HSE06-D3(BJ)//r2SCAN+rVV10 run on amorphous SiO₂ with 4.1 OH/nm², reaction Ru(tmm)(CO)3 → Ru(tmm)(CO)2* + CO (Ru(tmm)(CO)3 = tricarbonyl(trimethylenemethane)ruthenium) at a full inhibitor layer of acetic acid (bound by AcOH + OH* → C2H3O2* + H2O; 3.4 per nm²), A = 1.45 nm² per cell (remark: not checked against measurements; one patch of a glass that a learned potential made; the slab has a lower form) finished: energy of the adsorbed products relative to the separated reactants = 0.90 eV, net reaction energy with reactants and products at infinite separation = 1.18 eV
DD-PBE0 on HSE06 geometries run on theta-Al₂O₃, aluminum–oxygen divacancy (V_Al–V_O), charge state +2, S = 3/2, at the Al site coordinated by 4 O (average distance 1.77 Å) and the O site coordinated by 3 Al (average distance 1.83 Å), approximately Cs symmetry (remark: the ground state is unsure) finished: spin population summed over all Al atoms = -0.07 electrons, spin population summed over all O atoms = 3.07 electrons
r2SCAN ΔSCF on r2SCAN+rVV10 geometries run on gaseous tris(tert-butoxy)(hydroxy)silane (Si(OH)(OtBu)3), O atom (bonded to C and Si; one of 3 alike), one molecule in free space finished: EB(O 1s) (E_vac = 0, calibrated to one experimental line) = 537.13 eV, O 1s core-level shift with respect to O bound to 2 H atoms in gaseous H₂O = -2.77 eV, O 1s BE shift, initial-state part (reference: O bonded to 2 H in gas-phase H₂O) = -0.62 eV, core-hole screening part of the O 1s CLS relative to O coordinated to 2 H in an isolated H₂O molecule = -2.15 eV
r2SCAN run on YAG (Y3Al5O12) in Ia-3d, interstitial Mo finished: molybdenum Bader net charge at a total defect charge of +6 = 2.81 e, molybdenum Bader net charge at a total defect charge of +5 = 2.52 e, molybdenum Bader net charge at a total defect charge of +4 = 2.18 e, molybdenum Bader net charge at a total defect charge of +3 = 1.82 e, molybdenum Bader net charge at a total defect charge of +2 = 1.27 e, molybdenum Bader net charge at a total defect charge of +1 = 0.86 e
optB88-vdW//rev-vdW-DF2 run on the reaction AlCl2F* → AlCl2* + F* on Al/Ni-terminated NiAl(110) (remark: the same calculation in rev-vdW-DF2 missed its lab check) finished: energy barrier for the surface reaction from the adsorbed initial state = 0.68 eV, saddle-point energy with respect to the gaseous reactant = -1.16 eV
r2SCAN run on N_O near the interface of an a-SiO₂ layer on a-InGaZnO₄ (model #2), in the amorphous InGaZnO₄, 6.4 Å away from interface 1 (remark: one site in one model; the glass itself may hold the carrier; includes a wider rearrangement of the stack; an unsure charge correction; the same calculation in HSE06 missed its lab check) finished: Fermi level above the amorphous InGaZnO₄ VBM at which charge states +4 and -1 have equal formation energy = 0.75 eV
LDA on r2SCAN+rVV10 geometries run on substrate-free film of 10 cation layers cut parallel to (112̄0) from a wurtzite-type GaN crystal (P63mc), each surface carrying 1 added H₂O per 29 Å² (remark: not checked against measurements; sensitive to the arrangement of H) finished: vacuum-level difference ΔE_vac between the two sides (absolute value) = 0.00 eV
r2SCAN+rVV10 run on Si (001) (2×1 phase, H-capped elsewhere), band of the scissor of NH2 bonded to Ge (one mode per cell) at the reacting site after the step NH3(g) → NH2* + H* (at the two atoms of one dimer (bare Ge and bare Ge)), in-plane cell area of 2.4 nm² (remark: not checked against measurements; this method's intensities are noisy on Si and Ge, and weak ones by twofold or more; the product may have lower forms) finished: IR intensity per cell from the dynamic dipole normal to the surface = 3.7 km/mol